First-principles data

According to WC, the (100) facet of CaCu2As2 (calcium copper arsenide) [P4/nmm] (t_film = 8.2 Å) has a density of states within about 0.2 eV of the Fermi level of 0.522 states/eV per atom. At the DFT-PBEsol level, the (100) surface of CaRh2GaGe [I4mm] (4.2 Å film) shows a density of states within about 0.2 eV of the Fermi level of 0.714 states/eV per atom. At the DFT-r2SCAN level, the (0001) surface of Pt7Pd2 [P-31m] (20.3 Å film) shows a density of states within about 0.2 eV of the Fermi level of 1.880 states/eV per atom. According to r2SCAN+rVV10, the (101) surface of Y5NiAu4 [P4/mmm] (6.9 Å film) has a density of states within about 0.2 eV of the Fermi level of 0.711 states/eV per atom. At the DFT-HSE06 level, the (110) surface of WRu3CoSi5 [P4mm] (4.1 Å film) shows a density of states within about 0.2 eV of the Fermi level of 0.419 states/eV per atom. According to DFT-HSE06, the (110) facet of intermetallic Ca5PdAg4 [P4/mmm] (t_film = 10.2 Å) has a density of states within about 0.2 eV of the Fermi level of 0.422 states/eV per atom. According to r2SCAN-L, a (10-11) film of Mg2LaAs2 (magnesium lanthanum arsenide) (thickness: approx. 10 Å, indexing: ordered cell, substitution: P for outermost As) has a density of states within about 0.2 eV of the Fermi level of 0.480 states/eV per atom. According to DFT-PBEsol, the (100) facet of intermetallic TaRhCoZn [I-4m2] (t_film = 4.0 Å) has a density of states within about 0.2 eV of the Fermi level of 0.813 states/eV per atom.